{"formula": "amorphous form of InGaZnO4", "case": "Zn atom (bonded to 4 O at 1.85 to 2.07 Å), defect-free, quenched sample 4", "xc": "LAK on r2SCAN geometries", "remark": "such values missed their lab check; a learned potential made the glass", "zinc-67 quadrupolar coupling C_Q [MHz]": -28.1}
{"formula": "As2Se3", "sg": "C2/m", "case": "interstitial B", "xc": "r2SCAN+rVV10 with HSE06 band edges", "remark": "a charge may not be stable; a lower state may be missing; this method missed its lab check", "highest stable charge state [e]": 3, "q_min (lowest stable charge state) [e]": -3}